compound & system & theory & remark & Fermi level above the 4H-SiC VBM at which charge states 0 and -1 have equal formation energy [eV] \\
\hline
interstitial O near the interface of SiO2 on the polar faces of 4H-SiC (model 3) & 5.6 Å into the 4H-SiC from interface 1, the Si face, (0001), of 4H-SiC against SiO2, bonded to 1 C + 2 Si at charge +2, bonded to 4 Si at charge -2 & TASK & one site in one model; one charge is only metastable; a charge may be bound only by the small cell; the same calculation in HSE06 missed its lab check & 3.37 \\